ωB97X-D3(BJ) run on the reactant complex of the gas-phase oxidative addition Ru(CO)3 + HI → RuHI(CO)3, singlet finished: entropy relative to the separated reactants at 298 K and 1 bar = -135.8 J/(mol K), q_Hirshfeld (first reactant fragment) = -0.23 e
transition-state theory on HSE06-D3(BJ)//r²SCAN+rVV10 run on amorphous SiO2 with 4.1 OH per nm², reaction Ru(dmbd)(CO)3 → Ru(dmbd)(CO)2* + CO (Ru(dmbd)(CO)3 = tricarbonyl(2,3-dimethylbutadiene)ruthenium) at a full inhibitor layer of bis(dimethylamino)dimethylsilane (bound by SiMe2(NMe2)2 + H* → SiC4H12N* + C2H7N; 2.1 per nm²), 1.45 nm² cell, gas at 10 Pa (remark: not checked against measurements; one patch of a glass that a learned potential made; the slab has a lower form; with estimated vibrations) finished: log10 of the net turnover frequency in s⁻¹ at 150 °C, neglecting competing reactions = -23.6, log10 of the net turnover frequency in s⁻¹ at 250 °C, neglecting competing reactions = -19.8, log10 of the net turnover frequency in s⁻¹ at 350 °C, neglecting competing reactions = -17.1
r2SCAN run on wurtzite AlN, Ir incorporated on the Al sublattice (Ir_Al), charge +2, atom: Al with 4 N at 1.86 to 1.95 Å, 3.0 Å from the defect finished: net Bader charge on Al in the ground state = 2.40 e, defect-induced change in the Bader charge on aluminum = 0.00 e
HISS run on zincite (ZnO), vacancy–H complex (V_O–H_i), net spin 0 μB at charge +3 and 1 μB at charge +2, in a metastable form at charge +3 (remark: one charge is never the lowest (negative U); the pair isn't bound at some charges; such values missed their lab check) finished: lattice relaxation energy in charge state +3, starting from the relaxed structure of charge state +2 = 1.36 eV
r2SCAN run on non-crystalline In–Ga–Zn oxide with [In]:[Ga]:[Zn] = 2:2:1, Ga atom (bonded to 4 O; 3.93 Å from the defect) at interstitial H (charge +1; as a hydroxyl; nearest metals Ga at 2.5 Å, Zn at 2.6 Å, In at 2.8 Å, In at 2.8 Å and In at 3.0 Å) (remark: not checked against measurements; a learned potential made the glass; without the cell's charged background, about 0.2 eV higher per unit of positive charge; with the core hole its sign may differ) finished: initial-state Ga 1s core-level binding energy shift relative to the Ga average in the defect-free film = 0.20 eV, initial-state contribution to the Ga 1s binding energy shift, referenced to the same atom with no defect present = 0.10 eV
r²SCAN + T-matrix and Boltzmann transport run on zinc blende GaP (F-43m, #216), Si incorporated on the P sublattice (Si_P), charge -1, no free-carrier scattering (remark: this method missed its lab check on dopants that give free carriers; the defect's scattering is probably a little low) finished: critical defect concentration for a 10% drop in κL at 300 K = 7e+19 cm⁻³
r2SCAN run on low-density amorphous structure of InGaZnO4 at 4.75 grams per cubic centimetre, O atom (of a hydroxyl; neighbours Ga at 1.93 Å (which has 4 O), Zn at 2.18 Å (4 O); H at 0.975 Å; 0.98 Å from the defect) at interstitial H (charge +1; as a hydroxyl; nearest metals Ga at 2.4 Å, Zn at 2.5 Å, Zn at 2.7 Å, Zn at 2.7 Å and Zn at 3.2 Å) (remark: such values missed their lab check; a learned potential made the glass; the sign means little, as η is near 1) finished: NQCC C_Q for ¹⁷O = -6.48 MHz, quadrupole asymmetry parameter η = 0.89
RPBE on rescaled r²SCAN geometries run on Cu (Fm-3m), free-standing 0.76 nm thick (110) film, 6 atomic layers, with 5.5 N atoms/nm² adsorbed in an ordered layer on the top face, 300 K, current along [001] (remark: not checked against measurements) finished: ballistic-limit G/W = 4.57 G₀/nm, Sharvin conductance per unit area = 0.454 ×10¹⁵ S/m², ballistic conductance per unit area normalised by its bulk value = 0.432, conductivity normalised by its bulk value at the same constant τ = 0.294, fraction of the adsorbate-free film's ballistic conductance along the same lattice direction = 0.464
r²SCAN+rVV10 run on wurtzite AlN containing 16.7 at.% indium relative to total cations, (0001) film at +1% biaxial strain, one quasi-random Al40In8N48 cell finished: average AIM (Bader) charge of Al = 2.50 e, average AIM (Bader) charge of In = 1.55 e, average AIM (Bader) charge of N = -2.34 e
CCSD(T)//PBE0-D3(BJ) run on gas-phase reaction TaI5 + SiH4 → TaHI4 + SiH3I (remark: not checked against measurements) finished: enthalpy of activation, ΔH‡, at T = 298 K for a single step, with separated reactants as the zero of enthalpy = 67.5 kJ/mol
RPBE//rev-vdW-DF2 run on reaction HI* → H* + I* on Al/Ni-terminated NiAl(110) precovered with 10.7 O per nm², 0.94 nm² cell (remark: not checked against measurements; the surface itself rearranges; an adsorbed state may be short-lived) finished: ΔrE for separately adsorbed species = -1.10 eV
LAK on r²SCAN geometries run on amorphous oxide of In and Zn in the atomic ratio 1:2, O atom (bonded to 3 In and 1 Zn; 1.74 Å from the defect) at interstitial H (charge -1; as a hydroxyl; nearest metals Zn at 2.4 Å, Zn at 2.5 Å, In at 2.6 Å, In at 2.6 Å and In at 2.8 Å) (remark: such values missed their lab check; a learned potential made the glass; it may ionize in a larger cell; metals trap two of the electrons, and in HSE06 such forms are almost never as stable as charge +1; includes a lasting rearrangement of the glass) finished: NQCC C_Q for ¹⁷O = 2.48 MHz
PW6B95-D3(BJ)//ωB97X-D3(BJ) run on product complex for Si(OCH3)3(CH2CH2CH3) + Si(O)(OSiH3)3 → Si(OCH3)3(CHCH2CH3) + Si(OH)(OSiH3)3 in the gas phase, doublet; second reactant: a molecular model of a non-bridging oxygen, which is an Si-O radical; surface modeled: silica (remark: not checked against measurements) finished: enthalpy change from the free reactants at 298 K = -150.8 kJ/mol
r²SCAN+rVV10 run on freestanding (210)-oriented film of rocksalt MgO (Fm-3m, 26 cation layers thick), bare (remark: not checked against measurements) finished: average cation Bader charge in cation layer 1 from the surface (averaged over both surfaces) = 1.67 e, average cation Bader charge in cation layer 2 from the surface (averaged over both surfaces) = 1.66 e, average cation Bader charge in cation layer 3 from the surface (averaged over both surfaces) = 1.67 e, average cation Bader charge in cation layer 4 from the surface (averaged over both surfaces) = 1.67 e, average cation Bader charge in cation layer 5 from the surface (averaged over both surfaces) = 1.67 e, average cation Bader charge in cation layer 6 from the surface (averaged over both surfaces) = 1.67 e
harmonic transition-state theory on optB88-vdW//rev-vdW-DF2 run on Si2Cl6* → 2 SiCl3* on Si-terminated NiSi2(111) (remark: the same calculation in rev-vdW-DF2 missed its lab check on barriers; a lower path, on which other bonds change too, may exist; only an estimate, as no saddle converged) finished: base-10 logarithm of the forward reaction rate constant in s⁻¹ at 200 °C = 1.9, base-10 logarithm of the forward reaction rate constant in s⁻¹ at 300 °C = 3.8, base-10 logarithm of the forward reaction rate constant in s⁻¹ at 400 °C = 5.1, log10 of the backward rate constant in site⁻¹ s⁻¹ at 300 °C and unit coverages = -8.4, log10 of the reaction probability per incident gas molecule at 300 °C = -8.0
PBE0-D3(BJ) run on gas-phase reaction Ti(nPr)(NMe2)3 → Ti(NMe2)3 + nPr finished: Ti-C internuclear distance to the outgoing ligand in the undissociated reactant = 2.118 angstrom, total WMBO to the leaving ligand = 0.76, relaxed force constant of the cleaved bond, before cleavage = 168 N/m, q_Bader(leaving ligand) in the reactant = -0.53 e, ΔE_elec for dissociation into unrelaxed fragments = 313 kJ/mol
r²SCAN + harmonic transition-state theory run on an O vacancy near the interface of amorphous HfO2 on amorphous InGaZn4O7, 0.8 Å into the amorphous HfO2 from interface 2, total charge 0, reaction: the O vacancy + H2 → 2 H on its cations (remark: one path at one site in one model; only H's modes are counted, with one too many at the saddle; no tunnelling; not checked against measurements) finished: factor by which the reverse reaction is faster with hydrogen than with deuterium at 125 °C = 1.5, factor by which the reverse reaction is faster with hydrogen than with deuterium at 400 °C = 1.2
B2GP-PLYP-D3(BJ)//ωB97X-D3(BJ) run on ZrCl + F⁺ + 2e⁻ channel in the electron ionization of gas-phase ZrFCl (remark: not checked against measurements; a ground state's spin is unsure) finished: thermodynamic threshold energy at 0 K = 24.26 eV
transition-state theory on r²SCAN+rVV10 run on Si0.5Ge0.5(100)-2×1 capped with one H per dimer atom, etch step (*Si)2(*SiH)GeH + HF(g) → (*Si)(*SiH)GeHF + *SiH (HF breaking the Ge-Si back bond), at a site where one Ge atom starts bonded to H at 1.54, Si at 2.40, Si at 2.41, Si at 2.44 Å, 1.22 nm² cell (remark: this method missed its lab check on barriers; a lower path may exist; one random arrangement of the alloy) finished: log10 of the rate in s⁻¹ at which a free site reacts over the barrier with the gas at 1 Torr, 25 °C = -22.6, log10 of the rate in s⁻¹ at which a free site reacts over the barrier with the gas at 1 Torr, 250 °C = -11.5, log10 of the rate in s⁻¹ at which a free site reacts over the barrier with the gas at 1 Torr, 600 °C = -5.5, log10 k (k in s⁻¹) at 25 °C, starting from the adsorbed state = -17.1, log10 k (k in s⁻¹) at 250 °C, starting from the adsorbed state = -4.6
PBE0-D3(BJ) run on gas-phase reaction SiI3OCH(CH2N(CH3)2)(CH3) → CH3N(CH3)CH2CHCH2 + SiI3OH (remark: not checked against measurements) finished: enthalpy change for the reaction at 298 K = 86.8 kJ/mol, reaction entropy at 298 K and 1 bar = 212 J/(mol K)
r²SCAN with semicore states run on amorphous oxide of In and Zn in the atomic ratio 1:1, O atom (bonded to 2 In and 3 Zn at 1.96 to 2.45 Å), defect-free, quenched sample 1 (remark: such values missed their lab check; a learned potential made the glass) finished: NQCC C_Q for ¹⁷O = 1.31 MHz
ωB97M-V//ωB97X-D3(BJ) run on gaseous Rh(CO)2⁺, singlet, cation of: dicarbonylrhodium (remark: a ground state's spin is unsure) finished: E(triplet) − E(singlet) = -0.08 eV
a collision-limit estimate on PBE0-D3(BJ) run on gas-phase reaction PbF4 → PbF3 + F (remark: not checked against measurements) finished: log10 of the upper limit to the high-pressure-limit rate constant (s⁻¹) at 200 °C = -13.7, log10 of the upper limit to the high-pressure-limit rate constant (s⁻¹) at 300 °C = -8.2, log10 of the upper limit to the high-pressure-limit rate constant (s⁻¹) at 400 °C = -4.4
ωB97X-D3(BJ) run on gaseous Ge(dmamp)⁺, singlet, cation of: (1-dimethylamino-2-methyl-2-propoxo)germanium finished: Ge–O distance = 1.735 angstrom, Ge–N distance = 2.090 angstrom, θ(N–Ge–O) = 86 deg
HSE06 run on one absorbed water molecule (undissociated or split into a hydroxyl pair) in an amorphous oxide with cation ratio In:Ga:Zn = 10:1:1, at a site beside a void where it rests at charge 0 as two hydroxyls, with O bonded to In at 2.12 Å, In at 2.29 Å, In at 2.30 Å, and O bonded to In at 2.09 Å, In at 2.14 Å (remark: a learned potential made the glass; not checked against measurements, and a related check on crystals missed; one site in one model) finished: reaction energy for dissociation of the molecule into two hydroxyls = -0.30 eV
LDA on r²SCAN+rVV10 geometries run on the 180° domain wall on (10-10) in wurtzite MgTe, the zigzag inversion boundary IDB* (remark: not checked against measurements) finished: γDW = 71.1 mJ/m², ΔE‡ for a one-step displacement of the whole domain wall, per wall area = 158.4 mJ/m²
HSE06 ΔSCF on r²SCAN+rVV10 geometries run on β-Si3N4(0001) surface with 6.0 NH2 and 6.0 NH groups per nm², N atom (in C6H19HfN4; bonded to 2 C and Hf; one of 2 alike) of the adsorbed product of the step N-Hf(NEtMe)3* + N2H4 → N-Hf(NEtMe)2(NHNH2)* + HNEtMe (earlier: Hf(NEtMe)4 binds at N-H and loses NEtMe as HNEtMe), coverage 0.67 per nm² (remark: not checked against measurements; the product may have lower forms) finished: N 1s core-level shift relative to N bonded to 2 C and one Hf in gas-phase Hf(NEtMe)4 = -1.59 eV
rev-vdW-DF2 run on SiH(CH3)2* → SiHCH3* + CH3* on Ni(111) (remark: this method missed its lab check) finished: ETS − EIS, with the adsorbed reactant as initial state = 0.58 eV
LAK with a full core hole on r²SCAN geometries run on non-crystalline In–Ga–Zn oxide with [In]:[Ga]:[Zn] = 1:3:2, O atom (neighbours Ga at 1.90 Å (which has 5 O), Ga at 1.94 Å (4 O), Zn at 2.18 Å (4 O), In at 2.25 Å (5 O); 1.91 Å from the defect) at an O vacancy (charge +2; the missing O was bonded to 3 Ga; nearest metals Ga at 1.9 Å, Ga at 1.9 Å, Ga at 2.4 Å, Zn at 2.7 Å and Zn at 3.1 Å), 1 eV broadening, energy scale calibrated to ZnO's measured peak (remark: not checked against measurements; a learned potential made the glass) finished: peak absorption cross section at the oxygen K edge (1st peak out of 3) = 1.31 Mb, cross section at the 2nd of 3 maxima in the O K-edge NEXAFS = 0.75 Mb, σ_peak (O K-edge XAS, peak 3 of 3) = 0.56 Mb
optB88-vdW on rev-vdW-DF2 geometries run on pristine (110) facet of W, ordered monolayer of the alkyne C20H38 (R-C≡CH → RCC* + ½ H2, R = octadecyl), 4.72 molecules per nm², 1 per cell (remark: this kind of calculation missed its lab check; such changes were mostly too negative; noisy by about 0.05 eV) finished: ΔWF upon coating = -1.08 eV
ωB97M-V/SMD//B3LYP-D4 run on fourth intermediate in the aqueous cleavage of the Si-N bond of Si(NH2)2F-NHSiH3 (a cluster model of silicon nitride) by F⁻, 3 further explicit waters, etchant at 1 mol/L, associative path; at this point: adduct finished: Wiberg bond index (WBI) for the Si-N bond to the departing group = 0.41, net atomic charge of the silicon centre from intrinsic atomic orbitals = 1.83 e, IAO charge on the leaving N = -0.96 e, Si-O Wiberg bond order (new bond) = 0.61
r2SCAN run on Ta2C (P-3m1, #164) finished: bulk elastic modulus = 270 GPa